Simulation summary

formula & space group & case & functional & remark & result \\
\hline
free-standing HfO$_2$ slab (parent phase: polar orthorhombic Pca21, orientation: (011), cation layers: 8) & - & polar axis: c, adsorbed H$_2$O: 4 per face, cell area: 37 Å² & r²SCAN on r²SCAN+rVV10 geometries & the same calculation in r2SCAN+rVV10 missed its lab check; includes the effect of the field from its faces' net charge; the bare film is only metastable & adsorption energy per H$_2$O relative to the bare film (negative if favorable) -1.279 eV \\
bare β-Ga2O3(010) & - & As atom (in AsH2; bonded to 2 H, and to 2 Ga of the surface) of reacted AsH3 (split into AsH2 (on Ga) and H (on O)), coverage 0.73 per nm² & r²SCAN+rVV10 & the surface is metastable, as it has a lower form; other products may be lower & shortest As–H bond length 1.49 Å; As-H bond length (max) 1.50 Å; min. As-Ga bond length (to surface) 2.43 Å; maximum bond length r$_{max}$(As–Ga_surf) 2.47 Å; vertical offset Δz from the highest non-H atom of the pre-adsorption surface 1.7 Å \\
rhombohedral InGaZnO$_4$ (R3m) with Sc substituting for 11.1% of the Zn (1.4×10²¹ dopants per cm³) & - & crystal with separate Ga and Zn layers, neutral dopants in a periodic supercell, undoped r2SCAN lattice parameters, without SOC & r²SCAN & the same calculation in HSE06 missed its lab check & theoretical ΔE$_g$ on doping (host-like band edges) 0.179 eV \\
TaN & P-62m & interstitial Os & optB86b-vdW on r²SCAN geometries & not checked against measurements; may not be converged with the cell's size & E$_{sol}$(Os) vs. bulk Os 8.54 eV \\
clean GaSb(110) & - & reaction Sb(CH3)3(g) → Sb(CH3)2* + CH3* (dissociative adsorption; Sb(CH3)2 goes to the Sb atom and CH3 to the Ga atom) at two bonded surface atoms (bare Ga and bare Sb), 1.58 nm² cell & r²SCAN+rVV10 & not checked against measurements & adsorption energy before reaction, E(adsorbed) − E(separated) -1.08 eV; product energy referenced to the separated reactants -1.35 eV \\
low-density amorphous structure of InGaZnO$_4$ at 4.75 grams per cubic centimetre & - & O atom (neighbours Zn at 1.98 Å (which has 4 O), In at 2.10 Å (4 O), Zn at 2.11 Å (4 O), In at 2.17 Å (5 O); 2.49 Å from the defect) at an O vacancy (charge +2; the missing O was bonded to 1 In, 1 Ga and 1 Zn; nearest metals Ga at 2.1 Å, In at 2.5 Å, Zn at 2.5 Å, In at 3.3 Å and Ga at 3.4 Å), smeared by 1 eV, energy axis anchored to the peak position measured for ZnO & r²SCAN with half a core hole & not checked against measurements; a learned potential made the glass & O K-edge absorption cross section at the 1st of 3 peaks 1.22 Mb; O K-edge XANES peak height (absolute cross section, 2nd of 3 peaks) 0.83 Mb; O K-edge XAS peak height (absolute cross section, 3rd of 3 peaks) 0.56 Mb \\
low-cristobalite SiO$_2$ (101) facet terminated by single silanols at 4.9/nm² & - & V atom (in ClHO2V; bonded to 2 O and Cl, and to O of the surface) of the adsorbed product of the step O-VOCl2* + H2O → O-VOCl(OH)* + HCl (earlier: VOCl3 binds at O-H and loses Cl as HCl), coverage 0.61 × 10¹⁴ cm⁻² & PBEsol ΔSCF on r²SCAN+rVV10 geometries & not checked against measurements; the product may have lower forms; less sure, as electrons probably drifted into a level that the hole pulls down; less sure for a transition metal in a compound & V 2p3/2 core-electron binding energy shift (ΔCEBE) from V attached to O and 3 Cl in gaseous VOCl$_3$ -0.99 eV \\
the reaction Ru(acac)2(CO)2* → Ru(acac)2(CO)* + CO* on Al/Ru-terminated RuAl(110) & - & acac: acetylacetonate & RPBE//rev-vdW-DF2 & - & TS energy vs. gas-phase reactant 0.31 eV \\
organosilicate glass (SiCOH) with CH2 as a quarter of its bridges (modelled as Si32C16O48H32) & - & reaction Si-O + H2S → Si-SH + H-O of one molecule with one Si-O bond, at one 1.62 Å bond picked as typical, with the attacked Si bonded to 4 O, and the leaving O to 2 Si at an angle of 136° to the bond & r²SCAN+rVV10 & this method missed its lab check on reaction energies; the glass is a bond-switching model & ΔE$_{rxn}$ (vs. free molecule + empty glass, negative = favourable) 1.36 eV \\
bare (110)-oriented GaAs substrate & - & etch step *Ga + *AsH2 + HF(g) → *Ga-F + AsH3(g) (HF turning AsH2 into AsH3; once the site has reacted with 2 HF), cell area 1.35 nm² & rev-vdW-DF2//r²SCAN+rVV10 & not checked against measurements & E$_{ads}$ = E(surface + reactant) − E(surface) − E(reactant) -0.29 eV; ΔE$_{rxn}$ with reactants and products at infinite separation 0.28 eV; ΔE on going from isolated reactants to isolated products at the preferred site among those tested -0.11 eV; final-state energy relative to the separated reactants (products still adsorbed) -0.59 eV \\
interstitial H in amorphous Ga-Zn oxide (Ga:Zn = 1:1) & - & charge +1, as a hydroxyl whose O is bonded to Zn at 1.94 Å, Zn at 2.08 Å, Zn at 2.20 Å, with the next O 2.42 Å from H & r²SCAN & a learned potential made the glass; this method's wavenumbers just missed their lab check & ω(O-H), harmonic stretch 3688 1/cm; d_O-H 0.968 Å; Bader charge of the hydrogen atom 0.57 e \\
cyclo[CH(SiI)CHCHCHCH]* on Mo/Si-terminated MoSi$_2$ (110) (tetragonal phase) & - & - & rev-vdW-DF2 & this method missed its lab check; some starts fell apart, so it may be short-lived & E$_{form}$ using HI, SiH$_4$, CH$_4$ and H$_2$ gases as references 2.59 eV \\
c-In$_2$O$_3$ & - & Zr$_{In}$–O$_{i}$ pair, charge 0, spin 1/2, on the In site with 6 O at a mean 2.19 Å, about C1 symmetry, nucleus: In with 6 O at 2.12 to 2.27 Å, 2.59 Å from the atom with the most spin & PBEsol on HSE06 geometries & this charge is never the stable one; the isotropic part lacks core polarization & Fermi contact hyperfine parameter a of ¹¹⁵In -49.2 MHz; anisotropic ¹¹⁵In hyperfine interaction constant b (A∥ = a + 2b) 2.96 MHz \\
Co substituting for Ti at the (101) twin boundary in C54 TiSi2 & - & one solute atom per 0.80 nm², with a the shortest axis and c the longest & RPBE & not checked against measurements & effect of solute on work of separation, per solute atom, Rice-Wang (positive = cohesion-enhancing, negative = embrittling), ground-state solute site on either fracture surface -1.38 eV \\
O vacancy with 2 N in place of 2 O beside it near the interface of amorphous SiO$_2$ on amorphous InGaZnO$_4$ & - & z = 0.3 Å into amorphous SiO$_2$, with z = 0 at interface 1 & HSE & one site in one model; a metastable level; this method missed its lab check & defect level (-1/-2) above E$_V$ of a-InGaZnO$_4$ 2.55 eV \\
reaction NiCp2* → Ni(Cp)* + (Cp)* on Ni/Si-terminated NiSi(010) (axes b < a < c) & - & - & r²SCAN+rVV10//rev-vdW-DF2 & this method puts whole depositions too far uphill & reaction energy with each species adsorbed separately -2.95 eV \\
Si–N bond cleavage in the silicon nitride cluster model Si(NH$_2$)F$_2$-N(SiH$_3$)$_2$ by HF with H$_3$PO$_4$ in aqueous solution & - & extra explicit H2O: 3, etchant: 1 mol/L, preassociated, mechanism: associative & r²SCAN-D4/SMD//B3LYP-D4 & this method missed its lab check; no saddle was found, so a constrained structure stands in for it; in ωB97M-V/SMD it lies below a neighboring minimum, so is no barrier from that side & activation free energy from the separated reactants to the first transition state (Si–F bond formation) at 25 °C 16.9 kJ/mol \\
a-Al$_2$O$_3$, surface OH number density = 7.2 per nm² & - & etch step *Al + *OH + HI(g) → *Al-I + H2O(g) (HI turning OH into H2O), 1.11 nm² supercell & r²SCAN+rVV10 & not checked against measurements; a higher saddle may lie on the way; a lower path may exist; one patch of a glass that a learned potential made; other bonds change too; the saddle covers only a later part of the step; the surface is metastable, as it has a lower form & activation barrier relative to the initial state 0.03 eV; transition-state energy relative to the separated reactants -0.71 eV \\
reaction chd* → cyclo[CH$_2$CHCHCHCHCH]* + H* on Rh(111) precovered with 9.9 F per nm² & - & 1.01 nm² cell, chd: 1,3-cyclohexadiene & r²SCAN+rVV10//rev-vdW-DF2 & the same calculation in rev-vdW-DF2 missed its lab check on clean surfaces' barriers; any barrier to entering the layer is left out; the slab's lower magnetic state isn't used & TS energy vs. gas-phase reactant -2.80 eV \\
amorphous Ga-Zn mixed oxide with a molar Ga-to-Zn ratio of 1:5 & - & O atom (bonded to 1 Ga and 2 Zn; 3.34 Å from the defect) (the lower in coupling of 2 such) at interstitial H (charge +1; as a hydroxyl; nearest metals Zn at 2.4 Å, Ga at 2.5 Å, Zn at 2.6 Å, Zn at 2.6 Å and Zn at 2.8 Å) & LAK on r²SCAN geometries & such values missed their lab check; a learned potential made the glass; includes a lasting rearrangement of the glass & ¹⁷O QCC (C_Q) 4.49 MHz \\
amorphous In-Ga mixed oxide with a molar In-to-Ga ratio of 2:1 & - & In atom (bonded to 6 O; 2.64 Å from the defect) at interstitial H (charge -1; as a hydroxyl; nearest metals In at 2.4 Å, Ga at 2.4 Å, In at 2.6 Å, In at 2.6 Å and In at 3.1 Å) & LAK on r²SCAN geometries & such values missed their lab check, which had only other elements; a learned potential made the glass; metals trap two of the electrons, and in HSE06 such forms are almost never as stable as charge +1; includes a lasting rearrangement of the glass & C_Q(¹¹⁵In) 264 MHz \\
clean Cu(111) & - & C atom (bonded to 3 H and O; one of 4 alike) of intact adsorbed Sn(OMe)4, coverage 1.14 × 10¹⁴ cm⁻² & r²SCAN+rVV10 & partly dissociated, with a bond stretched by over 18% & shortest C–H bond length 1.09 Å; C-H bond length (max) 1.10 Å; r(C-O) 1.42 Å; vertical offset Δz from the highest non-H atom of the pre-adsorption surface 4.9 Å \\
V_O + F near the interface of a-ZrO$_2$ on a-Al$_2$O$_3$ & - & z = 1.9 Å into amorphous Al$_2$O$_3$, with z = 0 at interface 1 & r²SCAN & one site in one model; a lower structure may be missing; not checked against measurements & energy required to remove the F atom to a free atom, with the Fermi level at the VBM of amorphous ZrO$_2$ 2.69 eV; energy required to remove the F atom to a free atom, with the Fermi level at midgap of amorphous ZrO$_2$ 4.69 eV \\
clean Ru(0001) & - & band of the C-H stretch of CH2 bonded to C and two Ru (the higher in wavenumber of 2 such; 2 modes per cell) at the reacting site after the step Et* → CH2=CH2* + H* (earlier: Et is adsorbed alone), 1.0 nm² surface cell & GGA-PBEsol & the product may have lower forms & average interatomic distance in the bonds that stretch 1.099 Å \\